DFT results

| Formula | Space group | System | Method | Remark | Result |
|---|---|---|---|---|---|
| Cu₂CdSiSSe₃ | No. 8 | - | PET-OMAD-S (machine-learned potential) | - | volume 21 Å³/atom |
| Ga₂AlAs₂Sb | No. 156 | Si-for-As substitution (Si_As) (site 1 of 4), on 1 of 12 sublattice sites | LDA | doubtful: it includes the strain energy of another functional's geometry | substitution energy 1.2 eV |
| ZrTa₄C₅ | No. 139 | W-for-Ta substitution (W_Ta) (site 2 of 2), on 1 of 20 sublattice sites | HSE06 | - | density of states within about 0.4 eV of the Fermi level 0.244 states/eV per atom |
| PtNi₂B | No. 63 | - | PBEsol | - | elastic Debye temperature 352.4 K |